Computed values

Compound & Symmetry & System & Functional & Theoretical band gap [eV] \\
\hline
Y2VPO8 & #119 & - & HSE & 4.67 \\
YNiAuZn intermetallic & #160 & ε_biax = +1.5% in the (0001) plane & HSE & 0.00 \\